Calculated properties

Within MACE-MPA-0 (machine-learned potential), BaSr3CaTe5 in Cm, no. 8 is found to have a bulk modulus of 34 GPa.

CuAg3 in P-6m2 was studied in LDA+SOC, where its density of states within about 0.2 eV of the Fermi level equals 0.297 states/eV per atom.

Within N12, Cd3GeN in Pm-3m, no. 221 (on the lattice of Mg3GeN) is found to have a density of states within about 0.2 eV of the Fermi level of 0.386 states/eV per atom.

Within DFT (r2SCAN), CsRbAsBr5 in Imm2 is found to have a hole mass (harmonic mean over directions) of 1.997 m_e, a highest zone-centre vibration of the computed cell of 274.2 cm⁻¹ and an energy of mixing from Cs2AsBr5 and Rb2AsBr5 in the I4mm structure of 2.600 meV/atom.

CaFe2Al3 in P4/mmm, no. 123 (on the lattice of CaRu2Al3) was studied in r²SCAN+rVV10, where its net magnetic moment equals 0.8 μB/atom.

Within PET-OMat-S (machine-learned potential), La2AsTe in R-3m, no. 166 (-0.5% biaxial strain in the (11-20) plane) (remark: without LO-TO splitting) is found to have a highest zone-center phonon frequency of 169 cm-1.

Fe4CoGa in P4/mmm, no. 123 was studied in hybrid DFT (HSE06), where its computed band gap equals 0.0 eV.

CdPbTe2 in R3m, no. 160 was studied in DFT (r2SCAN), where its hole mass (harmonic mean over directions) equals 0.561 m_e.